## ordered Cs0.5Rb0.5CuS2 (Amm2, no. 38), 1:1 superlattice
GGA-PBEsol results
electron effective mass m*: 0.91 m_e

## CuPt-ordered Ga0.5Al0.5As (R3m, no. 160)
mBJ results
electron effective mass m*: 0.11 m_e

## BaPbHfSnO6 (P4/mmm, no. 123), 2:2 superlattice
GGA-PBEsol results
electron effective mass m*: 0.42 m_e

## ZrBr4 (P2/c, no. 13)
DFT-LDA results
remark: doubtful
electron effective mass m*: 2.34 m_e

## MgLaScO4 (I4mm, no. 107), 1:1 superlattice
GGA-PBEsol results
electron effective mass m*: 0.63 m_e

## Cs2PtC2 (P-3m1, no. 164)
GGA-PBE results
electron effective mass m*: 0.34 m_e

## ordered ZnTe0.25Se0.25S0.5 (P-4m2, no. 115), 3:3 superlattice
GGA-PBE results
electron effective mass m*: 0.12 m_e

## InGaAl2P4 (Pm), 1 + 1 superlattice
DFT-LDA results
remark: doubtful
electron effective mass m*: 0.36 m_e